DFT results

formula  symmetry  case  method  remark  result
Cd3ZnS4  Amm2  neutral Zn-on-Cd antisite (site 1 of 2), 32-atom cell, from the pure elements  HSE06  -  formation energy -0.28 eV
orthorhombic Sc2S3 (scandium sulfide)  Fddd  substitutional In on the Sc site (site 2 of 2), substitution level 1/16  r²SCAN  -  substitution energy 4.07 eV
hexagonal W3Se2Te4  P-6m2  substitutional Br on the Se site, substitution level 1/8  LDA  doubtful  computed widest gap near the Fermi level 0.378 eV
trigonal SnSi5C2Ge4  P3m1  neutral Ge vacancy defect (site 3 of 4), supercell of 36 atoms  AM05  -  density of states within about 0.4 eV of the Fermi level 0.190 states/eV per atom
tetragonal Ca2BiF (calcium bismuth fluoride)  P4/nmm  (001) surface plane, slab thickness = 8.8 Å  optB88-vdW  -  computed smallest direct gap 0.609 eV
orthorhombic FeGeOSe  Pca21  nanosheet, 2L  BEEF-vdW  not the ground state; doubtful: the cells may differ in a second way, such as a distortion that only some of them made, so their differences needn't come from the stated change  largest spin moment on one atom 3.461 μB
hexagonal Ce-Pt-In compound CePtIn (10-10) surface  P-62m  slab thickness = 19.5 Å  PBEsol  -  density of states within about 0.2 eV of the Fermi level 2.800 states/eV per atom
orthorhombic SrHN (010) surface  Pnma  slab thickness = 5.8 Å  vdW-DF-cx  -  computed band gap 0.67 eV
K2SiP2  Ibam  In substituting for Si, 1 in 6  PET-OMAD-S (machine-learned potential)  -  substitution energy 1.08 eV
TiTaW2Co12  Amm2  Zr substituting for W (site 1 of 2), 1 in 4  SOGGA11  -  density of states within about 0.4 eV of the Fermi level 1.100 states/eV per atom
LiInSi2O6  C2/c  (001) surface, 10.1 Å film  HSE12  doubtful: it includes the strain energy of another functional's geometry  surface energy 1.35 J/m²
hexagonal Zr5Ge3 (zirconium germanide)  P63/mcm  substitutional Ta on the Zr site (15-fold site), substitution level 1/20  r²SCAN  -  density of states within about 0.4 eV of the Fermi level 0.528 states/eV per atom
rhombohedral In3Ga2As2Sb3 (11-20) surface  R3m  slab thickness = 4.4 Å  r²SCAN  -  ionization energy 5.16 eV
HgGa2Se2  C2/m  (010) surface, 3.7 Å film  HSE06  -  electron affinity 3.54 eV
NpCu2Ge2  I4/mmm  (100) surface, 6.0 Å film  LDA  doubtful: it includes the strain energy of another functional's geometry  surface energy 1.85 J/m²
RhCu8  I4/mmm  -  LDA  -  computed band gap 0.00 eV